First-principles data

Formula & Space group & Method & Remark & Enthalpy of formation [eV atom⁻¹] \\
\hline
Al2Mo & Fmmm & PET-OMAD-S (machine-learned potential) & - & -0.06 \\
Pd$_{6}$GeSi$_{2}$ & P$\bar{6}$, no. 174 & PBEsol & - & -0.70 \\
RuRhNiAl & F$\bar{4}$3m, no. 216 & PBEsol & - & -0.31 \\
PbCuSe$_{2}$ & P4/mmm, no. 123 & LDA & - & -0.02 \\
Zn$_{5}$HgSe$_{6}$ & P3m1, no. 156 & AM05 & doubtful: it includes the strain energy of another functional's geometry & -0.56 \\
PbCdSSe & P-6m2 & PBE & doubtful: it includes the strain energy of another functional's geometry & -0.40 \\
NdCoPb$_{4}$ & Cmcm, no. 63 & PBE & - & -0.05 \\
GeHf$_{5}$N$_{8}$ & Pm, no. 6 & PET-MAD-S 1.6 (machine-learned potential) & - & -1.45 \\